{"formula": "Mg3TeO6", "sg": "Ia-3", "case": "ion: O, by: vacancy, directions: 1", "xc": "r2SCAN (on a learned potential's structures, which DFT didn't relax again where its forces were small, with any size correction from that potential's own relaxations)", "V_O hopping barrier E_mig for the easiest percolating pathway [eV]": 1.36}
{"formula": "Fe4O5", "sg": "Cmcm, #63", "case": "ion: O, by: vacancy, directions: 1", "xc": "r2SCAN+U (on a learned potential's structures, which DFT didn't relax again where its forces were small, with any size correction from that potential's own relaxations)", "V_O hopping barrier E_mig for the easiest percolating pathway [eV]": 0.55}
{"formula": "AlBiTeO6", "sg": "Pna21, #33", "xc": "r2SCAN (on a learned potential's structures, which DFT didn't relax again where its forces were small, with any size correction from that potential's own relaxations)", "V_O hopping barrier E_mig for the easiest percolating pathway [eV]": 1.52}
{"formula": "PtZn2O4", "sg": "Cm, #8", "case": "ion: O, by: vacancy, directions: 1", "xc": "r2SCAN (on a learned potential's structures, which DFT didn't relax again where its forces were small, with any size correction from that potential's own relaxations)", "remark": "here with no correction for the supercell's size", "V_O hopping barrier E_mig for the easiest percolating pathway [eV]": 2.66}